Calculated properties

orthorhombic LaRhNiSnSb in Cmme, orthorhombic, substitutional bismuth impurity at the antimony site, 1 in 6
functional: DFT (r2SCAN)
substitutional energy: 1.0 eV

monoclinic TiNbAl6 in C2/m, monoclinic
functional: WC
DOS within ~0.4 eV of EF: 0.331 states/eV per atom

NbW4 in I4/m
functional: PBEsol+DMFT
long-time d-shell moment in the paramagnet (maximum over sites): 0.012 μ_B
largest equal-time local magnetic moment of any d shell: 1.699 μ_B
quasiparticle mass enhancement factor m*/mb: 1.015

tetragonal CoAg2Al2 in I4mm, tetragonal
functional: DFT (PBEsol)
magnetization M: 0.1 μB per atom

monoclinic Sr6AgIn in C2/m, monoclinic
functional: r2SCAN+SOC
DOS within ~0.4 eV of EF: 0.920 states/eV per atom

hexagonal Sc3RuCo2Sn3 in P-62m, hexagonal, substitutional indium impurity at the tin site, 1 in 9
functional: DFT (r2SCAN)
DOS within ~0.4 eV of EF: 0.628 states/eV per atom
spin polarization ratio near the Fermi energy: -23.43 %
total spin moment per cell: 4.515 μ_B
maximum site-projected spin moment: 1.452 μ_B

orthorhombic TiRh2Sn in Immm, orthorhombic
functional: DFT (PBEsol)
calculated energy gap: 0.0 eV

MgRh4Zn3 in R-3m, neutral Zn vacancy (site 2 of 2), 32-atom cell, from the pure elements
functional: PET-OMAD-S (machine-learned potential)
energy of formation: 3.3 eV

HfTiAsP in P63mc, neutral Ti interstitial, 32-atom cell
functional: r2SCAN+rVV10
DOS within ~0.4 eV of EF: 0.379 states/eV per atom

triclinic La3NiInSbS6 in P1, triclinic, middle pair
functional: r2SCAN+rVV10
remark: not the ground state
total spin moment per cell: 4 μ_B
maximum site-projected spin moment: 1.353 μ_B

(100) orthorhombic Hg2Zn3Se5 surface in Imm2, orthorhombic, 6.2 Å film
functional: hybrid DFT (HSE06)
ionisation energy: 6.1 eV

tetragonal Sc3Zn2In in P4/mmm, tetragonal, substitutional magnesium impurity at the indium site, 11.1% Mg
functional: DFT (r2SCAN)
DOS within ~0.4 eV of EF: 0.661 states/eV per atom

monoclinic Y4AsPSe2 in P2/m, monoclinic, neutral yttrium-site vacancy (next to 1 As, 2 P and 3 Se), 32-atom cell
functional: DFT-LDA
DOS within ~0.4 eV of EF: 0.284 states/eV per atom

tetragonal TaAl in I4_1/amd, tetragonal
functional: DFT (r2SCAN)
E_f: -0.2 eV atom⁻¹
experiment: TaAl (phase not stated): formation enthalpy -19.2 kcal/mol (298 K)

rhombohedral Li2HfTeO6 in R3, rhombohedral, neutral hafnium-site vacancy, 70-atom cell, from the pure elements
functional: DFT (PBEsol)
energy of formation: 17.1 eV

Cd2Hg3S3Se2 in Imm2, (010) surface, 8.5 Å film
functional: DFT (PBEsol)
ionisation energy: 5.5 eV

(101) tetragonal Tl2SeI4 surface in I4/mmm, tetragonal, 11.7 Å film
functional: HISS
calculated energy gap: 2.6 eV

(110) cubic LiNi2Si surface in Fm-3m, cubic, 9.7 Å film
functional: DFT (r2SCAN)
surface energy σ: 1.4 J/m²

Fe5Ge3 in P63/mcm
functional: DFT (r2SCAN)
length of lattice vector a: 7.056 angstrom
length of lattice vector c: 4.788 angstrom

trigonal Al2WO6 in P-31m, trigonal
functional: hybrid DFT (HSE06)
E_f: -2.7 eV atom⁻¹

W2Si in Fddd, (010) surface, 4.2 Å film
functional: HISS
DOS within ~0.2 eV of EF: 0.347 states/eV per atom

hexagonal Zr5Sn3C in P6_3/mcm, hexagonal, neutral tin-on-zirconium antisite (8-fold site), 36-atom cell, from the pure elements
functional: DFT (PBEsol)
energy of formation: 1.4 eV

(010) monoclinic La8AgSn2 surface in C2/m, monoclinic, 8.0 Å film
functional: PET-MAD-S 1.6 (machine-learned potential)
surface energy σ: 0.8 J/m²

chalcopyrite AgAlS2 in I-42d, Fe substituting for Al, 10% Fe
functional: hybrid DFT (HSE06)
calculated max. energy gap near EF: 2.155 eV
calculated ε(lowest unoccupied) − ε(highest occupied): 2.155 eV
total spin moment per cell: 5 μ_B
maximum site-projected spin moment: 3.900 μ_B
experiment: undoped AgAlS2 (chalcopyrite, I-42d): band gap 3.13 eV